Nb3Co3SnGeSi2 (Pm), -1% uniaxial strain along [100] by r2SCAN -> unit-cell parameter a 6.099 Å, b-axis length 3.611 Å, cell length c 7.015 Å, mass density 7.558 g/cc, average nearest-neighbor distance 2.384 Å, min. Co–1NN distance 2.202 Å
PbZnSe₂ (No. 187) by r²SCAN+rVV10 -> unit-cell parameter a 4.026 Å, cell length c 17.50 Å, mass density 5.821 g/cc, average nearest-neighbor distance 2.580 Å
Ag₂NiSn (No. 129), biaxially strained by +1% in the (110) plane by PBEsol -> unit-cell parameter a 4.149 Å, cell length c 7.562 Å, mass density 10.03 g/cc, average nearest-neighbor distance 2.706 Å, min. Ni–1NN distance 2.605 Å, longest Ni bond length in the first coordination shell 2.966 Å
Mn3Sb4O6F6 (I-43m) by PBE+U -> unit-cell parameter a 8.550 Å
CdHgSe₂ (No. 156) by PBEsol -> unit-cell parameter a 4.329 Å, cell length c 7.062 Å, mass density 6.822 g/cc, average nearest-neighbor distance 2.647 Å, minimum pair distance r_min around Hg sites 2.656 Å
dimanganese phosphide (No. 189), without spin polarization by PBE -> unit-cell parameter a 5.675 Å, cell length c 3.580 Å, mass density 7.028 g/cc, average nearest-neighbor distance 2.232 Å [lab value: Mn2P (Fe2P type, P-62m): a = 6.08, c = 3.45 Å; Mn2P (P-62m): density 6.333 g/cm³ (X-ray)]
GdAs₂AlO₆ (No. 146), at p = 7.5 GPa by PBEsol -> unit-cell parameter a 5.564 Å, cell length c 13.44 Å, mass density 5.948 g/cc, average nearest-neighbor distance 1.905 Å, ⟨d_NN⟩ (Gd site, 3-fold coordination) 2.139 Å
HfV5CN5 (P3m1) by r2SCAN -> unit-cell parameter a 2.848 Å, cell length c 15.90 Å, mass density 7.661 g/cc, average nearest-neighbor distance 2.092 Å, min. V–1NN distance 2.065 Å, longest V bond length in the first coordination shell 2.102 Å